Computed values

Within PET-OMat-S (machine-learned potential), InH₂F (space group P4/mmm, #123) (+1.5% uniaxial strain along [001], other dimensions held) is found to have a strain energy Es of 2.287 meV atom⁻¹ and a uniaxial tensile stress (negative in compression) of 3.054 GPa.
CdSc₂S₄ thiospinel was studied in PBEsol (remark: doubtful), where its static dielectric constant ε0 equals 16.5.